| Formula | Space group | System | Functional | EA [eV] |
|---|---|---|---|---|
| ZrSiC2 | R3m, no. 160 | (11-20)-oriented surface, 8.2 Å thick film | optB88-vdW | 2.90 |